Calculated properties

the reaction H2O* → OH* + H* on Ru(10-15) precovered with 0.6 cymene per nm², 1.69 nm² cell, cymene: p-cymene
functional: RPBE//rev-vdW-DF2
remark: the search may have missed a lower arrangement of the layer
activation barrier from the adsorbed reactant: 1.03 eV
reverse activation barrier from the separately adsorbed products: 1.77 eV